- Ca4In4SbAs3 (space group R3m), neutral Ca vacancy (site 2 of 2), 24-atom cell, from the pure elements: GGA-PBEsol defect formation energy 2.8 eV
- ZnMgO2(0 1 0) surface (space group Cm), 6.5 Å film: GGA-PBE ionization potential 5.7 eV
- P-AuBr, 2D sheet, 2 layers: PBE+D3(BJ) ionization potential 5.3 eV
- GaCuS2 (space group R-3m): GGA-PBEsol density of states N(E) averaged over approximately EF ± 0.4 eV 0.380 states/eV per atom
- ZnMgF4 (space group Cmmm), neutral Zn on the Mg site, 24-atom cell, from the pure elements: PET-OMat-S (machine-learned potential) defect formation energy 3.7 eV
- AlGaIn2O6 (space group R3): PBEsol+D3(BJ) (remark: doubtful) directionally averaged hole effective mass (harmonic mean) 1.590 m_0
- rutile SnO2(1 0 0) surface (space group P42/mnm), 11.9 Å film: HSE06@PBE electron affinity χ 6.4 eV [lab value: SnO2 (P42/mnm): electron affinity 4.8 eV]
- PtHfS2Se2 (space group Pm): LDA (VWN) directionally averaged hole effective mass (harmonic mean) 0.778 m_0
- CaZnO2 (space group P3m1), Y substituting for Ca (site 1 of 3), 1 in 12: vdW-DF-C09 (remark: doubtful: the moment doesn't fit the electron count, so bands are partly filled on this k-mesh) total spin moment per cell 0.555 Bohr magnetons, largest on-site spin moment 0.026 Bohr magnetons
- Sb2Se2Te (space group R3m): LDA calculated maximum bandgap in the neighbourhood of the Fermi energy 0.317 eV, calculated energy gap between occupied and unoccupied states 0.317 eV
- Rb3Cr2Cl9 (space group P63/mmc), Br substituting for Cl (4-fold site), 1 in 18: LDA+U total spin moment per cell 12 Bohr magnetons, largest on-site spin moment 2.779 Bohr magnetons
- W2Ta (space group P-3m1), Re substituting for Ta, 1 in 9: vdW-DF-cx (remark: doubtful) density of states N(E) averaged over approximately EF ± 0.4 eV 0.431 states/eV per atom